Simulation summary

formula & space group & method & calculated bandgap [eV] \\
\hline
ZnGaAlSe3Te & P1 & GW (G₀W₀@r2SCAN) & 2.96 \\
MgHg$_2$Te$_3$ & Cm, monoclinic & PBEsol & 0.20 \\
Cs$_2$InSb & Amm2, orthorhombic & PBE0-1/3 & 1.57 \\
Y$_2$PdPtAu$_2$Ag$_2$ & C222, orthorhombic & HISS & 0.00 \\
Al$_3$B$_2$NAs$_4$ & R3m, rhombohedral & r2SCAN & 0.00 \\
PtAu2In & I-4m2 & HSEsol+SOC & 0.00 \\
NbRh$_3$Ga$_2$ & P4/mmm, tetragonal & MS2 & 0.00 \\
InSbO$_3$ & R3m, rhombohedral & HSE06 & 4.12 \\